DFT results

PbTe$_{2}$ (I4/mcm) was studied in DFT (LDA), where its E$_{f}$ equals -0.19 eV/atom.
TiWPt$_{2}$Si$_{4}$ (P2/m) was studied in DFT-PBEsol, where its mean density of states in a window of roughly ±0.2 eV centred on E$_{F}$ equals 0.397 states/eV per atom.
CaPt$_{2}$AlSn (P4/nmm) (+2% [110] uniaxial strain) was studied in vdW-DF3-opt2, where its atomic volume equals 20.3 Å^3/atom.
ordered Hf$_{0.75}$Ti$_{0.25}$O$_{2}$ (Pmmm) (at p = 3 GPa) was studied in PET-OMAD-S (machine-learned potential), where its atomic volume equals 10.1 Å^3/atom.
Mg$_{4}$ZnSeTe$_{4}$ (Cm) was studied in DFT (LDA) (remark: doubtful), where its direction-averaged hole mass m$_{h}$ (harmonic mean) equals 0.383 m0.
Within vdW-DF-C09, HfTaSe$_{4}$ (C2/m) is found to have a mean density of states in a window of roughly ±0.2 eV centred on E$_{F}$ of 0.372 states/eV per atom.
Within DFT (r2SCAN), Ag$_{2}$CdSiSe$_{2}$Te$_{2}$ (Pm) is found to have an E$_{f}$ of -0.31 eV/atom.
Within DFT-PBEsol, K2Li4LuScSb4 (C2/m) is found to have an atomic volume of 25.5 Å^3/atom.
Within DFT (LDA), Sc2CI2 (P-3m1) is found to have an atomic volume of 21.8 Å^3/atom.
Ga$_{2}$Al$_{3}$NP$_{4}$ (R3m) was studied in PET-MAD-S 1.6 (machine-learned potential), where its E$_{f}$ equals -0.61 eV/atom.
Within GFN1-xTB (tight binding), ordered WS$_{1.75}$Te$_{0.25}$ (P3m1) is found to have a lowest ω$_{opt}$(Γ) (< 0 if imaginary) of 16.00 1/cm.
ordered In$_{0.5}$Sc$_{0.5}$N (P$\bar{3}$m1) (P$\bar{3}$m1 atomic arrangement with 25% mixed pairs) was studied in DFT (r2SCAN), where its E$_{rel}$ (reference: P$\bar{3}$m1 ordering, 50% unlike pairs) equals -8.078 meV atom⁻¹.